Computed values

compound  symmetry  measured  theory  remark  ΔH_f [eV per atom]
ordered MnSe0.5Te0.5  P-4m2, No. 115  -  PET-OMat-S (machine-learned potential)  not the ground state  -0.2
WMoIrPt  Pmm2  -  SCAN  -  -0.4
SrAg4AsSb  R3m, No. 160  -  PET-OMAD-S (machine-learned potential)  -  -0.3
Mg5S4Te  R-3m  -  PET-MAD-S 1.6 (machine-learned potential)  -  -1.5
Ti6BSn2  P-62m, No. 189  -  PET-OMat-S (machine-learned potential)  -  -0.4
zinc germanium nitride  P3m1, No. 156  -  PET-OMat-S (machine-learned potential)  -  -0.1
K2SnGeCl6  Pm, No. 6  -  DFT-LDA  -  -1.5
vanadium iron germanide VFe6Ge6  P6/mmm, No. 191  -  DFT (PBE)  -  -0.1
ordered Ge0.8Sn0.2  I-4m2, No. 119  -  MS2  -  0.0
intermetallic AgCu3Ni2Sn2  Pmm2, No. 25  -  PET-OMat-S (machine-learned potential)  -  0.0
lanthanum lead niobium oxide LaPb2NbO6  Amm2, No. 38  -  MACE-MPA-0+D3(BJ) (machine-learned potential)  -  -2.4
strontium titanium iron oxide Sr2TiFeO6  P4/mmm, No. 123  -  DFT (PBEsol)  -  -2.7
potassium lanthanum hafnium oxide KLaHf2O6  Pmm2, No. 25  -  DFT (PBE)  doubtful: it includes the strain energy of another functional's geometry  -3.2
stannic oxide  P6_222, No. 180  SnO2 (rutile, P42/mnm): formation enthalpy = -138.8 kcal/mol  PBE+D3(BJ)  doubtful: it includes the strain energy of another functional's geometry  -1.3
scandium lanthanum nitride Sc3LaN  Pm-3m, No. 221  -  rSCAN  -  -0.5
intermetallic AgNi  P3m1, No. 156  -  DFT (PBEsol)  -  0.2
ordered PbS0.25Se0.75  Imma, No. 74  -  PET-OMAD-S (machine-learned potential)  -  -0.5
ordered Ta0.5Nb0.5Al3  C2, No. 5  -  r2SCAN+rVV10  doubtful: it includes the strain energy of another functional's geometry  -0.4
NbNH  Pmn2_1, No. 31  -  TPSS  doubtful: it includes the strain energy of another functional's geometry  -0.5
ordered Na0.75Li0.25Br  P-43m, No. 215  -  DFT-LDA  -  -1.7
ordered VS0.5Se1.5  P-3m1, No. 164  -  PBE+D3(BJ)  -  -0.8
intermetallic Fe2Pt2Ni3  I4/mmm, No. 139  -  r2SCAN meta-GGA  doubtful: it includes the strain energy of another functional's geometry  -0.1
Na2TaNbO6  P4/mmm  -  DFT (PBE)  doubtful: it includes the strain energy of another functional's geometry  -2.6
intermetallic Li2AuAgCd4  R3m, No. 160  -  DFT (PBE)  -  -0.2
titanium aluminum silicide Ti3AlSi2  P6_3/mmc, No. 194  -  DFT (PBE)  -  -0.3
tin hafnium ruthenium oxide Sn2HfRuO6  I4/m, No. 87  -  MACE-MPA-0 (machine-learned potential)  -  -1.9
lithium silver telluride Li5AgTe3  P-62m, No. 189  -  DFT (PBE)  doubtful: it includes the strain energy of another functional's geometry  -0.7
PZO  Amm2, No. 38  -  DFT (PBEsol)  -  -2.6
scandium rhenium tin carbide ScRe5Sn2C2  I4/mmm, No. 139  -  DFT (PBEsol)  -  0.3
intermetallic Mg5Al  P2/m, No. 10  -  LAK  doubtful: it includes the strain energy of another functional's geometry  0.0
ordered HgS0.5Se0.5  P3m1, No. 156  -  DFT (PBE)  -  -0.2
hafnium titanium vanadium nitride HfTi3VN5  R3m, No. 160  -  SevenNet-l3i5 (machine-learned potential)  -  -1.6